Simulation summary

We ran r²SCAN+rVV10 on tetragonal (P42/nmc) Hf0.5Zr0.5O2 with Ge on 6.25% of the cation sites (clamped to the polar phase's (001) plane at -2% biaxial strain, in its own lowest orientation, one quasi-random Hf15Zr15Ge2O64 cell) and found that its mean Born effective charge on Ge atoms is 3.92 e, its mean Born effective charge on Hf atoms is 5.32 e, its mean Born effective charge on Zr atoms is 5.39 e and its mean Born effective charge on O atoms is -2.63 e.
When polar orthorhombic (Pca21) ZrO2 with Ge on 6.25% of the cation sites ((111) film at 0% biaxial strain, one quasi-random Zr30Ge2O64 cell) is calculated with r²SCAN+rVV10, the mean Born effective charge on Ge atoms is 4.46 e, the mean Born effective charge on Zr atoms is 5.36 e and the mean Born effective charge on O atoms is -2.65 e.